First-principles data

## decomposition of surface-bound (CH3)2NNH2 to surface-bound CH3N(CH2)NH2 and H on Ru(0001) with 9.8 coadsorbed O atoms per nm², supercell area of 1.02 nm²
harmonic transition-state theory on rev-vdW-DF2 results
remark: this method missed its lab check on clean surfaces' barriers; may be too fast, as any rise to the separated fragments isn't counted
log10 kf(200 °C) in s⁻¹: 3.2
log10 kf(300 °C) in s⁻¹: 5.0
log10 kf(400 °C) in s⁻¹: 6.3

## (101) face of α-cristobalite (SiO2) bearing 4.9 single silanols (≡Si–OH) per square nanometre, reaction O-Si(SiCl3)Cl2* + NH3 → O-SiCl2(NH2)* + SiHCl3 (co-reactant's ligand exchange; following O-H* + Si2Cl6 → O-Si(SiCl3)Cl2* + HCl; the grafted Si is bonded to one O of the surface; SiCl3 = trichlorosilyl), cell area 1.63 nm²
rev-vdW-DF2//r2SCAN+rVV10 results
remark: not checked against measurements
energy change on reactant adsorption (adsorbed minus separated): -0.63 eV
E(separated products) − E(separated reactants): -0.40 eV
energy of reaction ΔEr at the most favourable site studied (reactants and products both separated): -0.75 eV
reaction energy ΔEr before product desorption, referenced to the separated reactants: -0.87 eV
gaseous product desorption energy: 0.47 eV